Calculated properties

Task: estimate the DFT (r2SCAN) result for substitutional gallium on the carbon site (Ga$_\text{C}$) in 4H-SiC (P6$_{3}$mc, hexagonal) (4H polytype, C(h) site, neutral charge state, 1 unpaired electron) (remark: rough, as its electronic state depends on the k-points).
Answer: on-site force constant of Ga (softest direction) 17.2 eV/Å², on-site force constant of Ga (intermediate direction) 22.9 eV/Å² and on-site force constant of Ga (stiffest direction) 24.8 eV/Å²

Q: What does rev-vdW-DF2 give for the band of the C-H stretch of CH bonded to two C and O (one mode per cell) at the reacting site after the step O-HfCl3* + iPrOH → O-HfCl2(OiPr)* + HCl (earlier: HfCl4 binds at O-H and loses Cl as HCl) on hydroxylated (101) face of α-cristobalite SiO$_{2}$ with 4.9 OH nm⁻² present as single silanols (cell area 1.6 nm²) (remark: such values missed their lab check in r2SCAN+rVV10; the product may have lower forms)?
A: The harmonic wavenumber is 2912 cm-1.

Q: What does DD-r²SCAN give for the oxygen–manganese complex (O$_\text{N}$–Mn$_\text{Ga}$) in GaN (lowest formation energy configuration for each q) (remark: not checked against measurements)?
A: The relaxation volume (charge +1, Fermi level at the valence band top) is 2.0 Å³, the relaxation volume (charge +1, Fermi level at the conduction band bottom) is 8.0 Å³, the slope of the formation energy with tensile biaxial strain in the (001) plane (charge +1, Fermi level at the valence band top) is -138 meV/%, the slope of the formation energy with tensile strain under uniaxial stress along [100] (charge +1, Fermi level at the valence band top, minimum over orientations) is -59 meV/% and the slope of the formation energy with tensile strain under uniaxial stress along [100] (charge +1, Fermi level at the valence band top, maximum over orientations) is -40 meV/%.

Q: What does hybrid DFT (HSE06) give for substitutional chromium on the antimony site (Cr$_\text{Sb}$) in rhombohedral Sb$_{2}$Te$_{3}$ (remark: an unsure finite-size correction; this method missed its lab check on levels)?
A: The zero phonon line (electron capture at charge 0) is 0.31 eV.

Q: What does HSE06 on r²SCAN geometries give for a Ga atom (neighbours O at 1.86, 1.94, 1.98 and 2.03 Å; H at 1.86 Å; nearest metal Zn at 2.88 Å; 1.86 Å from the defect) with the most spin in its sphere at an O vacancy holding two H (charge +1; as H2; the missing O was bonded to 2 Ga and 2 Zn; nearest metals Ga at 2.2 Å, Ga at 2.3 Å, Zn at 2.3 Å, Zn at 2.4 Å and Zn at 3.4 Å) in amorphous Ga-Zn oxide (Ga:Zn = 2:1) (remark: not checked against measurements; a learned potential made the glass; this method's Ga and In couplings were 30 to 70% too small in two measured radicals; the isotropic part lacks core polarization; this form is never the stable one in HSE06)?
A: The isotropic ⁶⁹Ga hyperfine coupling is 1257 MHz, the principal ⁶⁹Ga hyperfine value (smallest in size) is 1209 MHz, the principal ⁶⁹Ga hyperfine value (middle in size) is 1214 MHz and the principal ⁶⁹Ga hyperfine value (largest in size) is 1348 MHz.

Q: What does DD-RSH-CAM give for substitutional barium on the tantalum site (Ba$_\text{Ta}$) in orthorhombic Ta$_{3}$N$_{5}$ (Wyckoff 4c, CN = 6 (N), d$_{avg}$ = 2.08 Å)?
A: The distance from the Ba atom to its nearest neighbour, N (charge +1) is 2.62 Å, the displacement of the Ba atom from the lattice site (charge +1) is 0.80 Å, the distance from the Ba atom to its nearest neighbour, N (charge -3) is 2.41 Å and the displacement of the Ba atom from the lattice site (charge -3) is 2.02 Å.

Q: What does RPBE//rev-vdW-DF2 give for Al(iPr-amd)(CH$_{3}$) on the Al-terminated NiAl(100) surface (iPr-amd: N,N'-diisopropylacetamidinate) (remark: the same calculation in rev-vdW-DF2 missed its lab check)?
A: The formation energy (against Al(s), CH4(g), NH3(g) and H2(g)) is 7.83 eV.

Task: estimate the rev-vdW-DF2 result for the reaction cyclo[CH(SiH2)CHCHCHCH]* → cyclo[CH(SiH)CHCHCHCH]* + H* on Mo/Si-terminated tetragonal MoSi2(110).
Answer: Si-H distance in the transition state (breaking bond) 2.57 Å, magnitude of the transition state's imaginary frequency (rigid slab) 210 cm-1, net Bader charge on the adsorbate in the transition state -1.65 e and zero-point correction to the forward barrier -0.07 eV

Task: estimate the harmonic transition-state theory on rev-vdW-DF2 result for Pt(CH$_{3}$)$_{2}$(CO)$_{2}$(ads) → Pt(CH$_{2}$)(CH$_{3}$)(CO)$_{2}$(ads) + H(ads) on Si-terminated PtSi(011), axes b < a < c, at an Cl precoverage of 5.7 nm⁻² (surface cell area 1.58 nm²) (remark: this method missed its lab check on clean surfaces' barriers; the surface itself rearranges; may be too fast, as any rise to the separated fragments isn't counted).
Answer: log10 of the forward rate constant in s⁻¹ (200 °C) -4.5, log10 of the forward rate constant in s⁻¹ (300 °C) -1.7, log10 of the forward rate constant in s⁻¹ (400 °C) 0.2 and log10 of the reaction probability per collision from the gas (300 °C, if the layer doesn't block it) -15.8

Task: estimate the r²SCAN + T-matrix and Boltzmann transport result for the iron interstitial (Fe$_\text{i}$) in cubic BN (-1 charge state with 1 unpaired e⁻, excluding scattering by free carriers) (remark: this method missed its lab check on dopants that give free carriers; the defect's scattering is probably a little low; leaves out scattering by the defect's spin or reorientation; may not be converged in the phonon mesh).
Answer: threshold defect concentration (lowering the lattice thermal conductivity at 300 K by 10%) 2e+18 cm⁻³ and threshold defect concentration (lowering the lattice thermal conductivity at 300 K by 50%) 2.8e+19 cm⁻³

Task: estimate the HSE06 on r²SCAN+rVV10 geometries result for sphalerite-type GaN with Li and P occupying 8.33% and 8.33% of the cation sublattice, respectively (zero pressure, one Ga$_{40}$Li$_{4}$P$_{4}$N$_{48}$ SQS) (remark: not checked against measurements).
Answer: energy relative to the wurtzite phase -57.2 meV per formula unit

Q: What does r²SCAN+rVV10//rev-vdW-DF2 give for the reaction Ni(tmeda)Cl2(g) + chd(g) → Ni(s) + tmeda(g) + C6H6(g) + 2 HCl(g) (chd: 1,3-cyclohexadiene, tmeda: tetramethylethylenediamine) (remark: this method missed its lab check, putting depositions too far uphill)?
A: The electronic reaction energy is 1.28 eV, the reaction free energy with each gas at 1 bar (200 °C) is -0.45 eV, the reaction free energy with each gas at 1 bar (300 °C) is -0.74 eV and the reaction free energy with each gas at 1 bar (400 °C) is -1.04 eV.

Q: What does r²SCAN ΔSCF on HSE06 geometries give for an In atom (bonded to 4 O at 2.01 to 2.18 Å; 2.4 Å from the defect's centre; 1.5 Å into the amorphous InGaZnO4 from the interface) at an O vacancy (charge 0; 2.4 Å into the amorphous InGaZnO4 from the interface) in a stack of amorphous HfO2 on amorphous InGaZnO4 (remark: atoms' shifts narrowly missed their lab check; one small model of the interface; includes a wider rearrangement of the stack; atoms move off their sites)?
A: The core-level In 3d binding-energy shift (relative to the mean line inside the amorphous InGaZnO4 without the defect) is -0.19 eV.

Q: What does r²SCAN+rVV10 give for the reaction Si-Si + HBr → Si-Br + H-Si of one molecule with one Si-Si bond in amorphous hydrogenated silicon carbide (a-SiC:H) containing 42 at.% hydrogen (Si$_{40}$C$_{44}$H$_{60}$ model) (at one 2.39 Å bond picked as typical, with the attacked Si bonded to 1 H, 2 C and 1 Si, and the leaving Si to 2 C and 2 Si at angles of 95°, 115° and 130° to the bond, with the molecule beside it, before it reacts) (remark: the glass is a bond-switching model)?
A: The distance from the attacked Si to the leaving Si is 2.38 Å, the distance from the attacked Si to the molecule's Br is 4.36 Å, the distance from the molecule's Br to the transferred H is 1.44 Å and the distance from the leaving Si to the transferred H is 7.16 Å.

Q: What does HSE06-D3(BJ)//r²SCAN+rVV10 give for the reaction Zr(SCH3)3* + CH3SH(g) → Zr(SCH3)4* + H* (on O) at a top Zr atom (originally bonded to 6 O) on pristine monoclinic ZrO$_{2}$($\bar{1}$11) (1.33 nm² surface cell) (remark: not checked against measurements; a state may be metastable)?
A: The reaction energy of the ligand's uptake is -0.79 eV.

Q: What does B3LYP-D4/C-PCM give for the third intermediate in the aqueous cleavage of the Si-N bond of Si(OH)-NH at a corner of the cage Si4(NH)6, whose other corners bear H (a cluster model of silicon nitride) by H3PO4 (3 further explicit waters, etchant at 1 mol/L, associative path; at this point: adduct)?
A: The Si-N distance (bond to the leaving group) is 1.732 Å.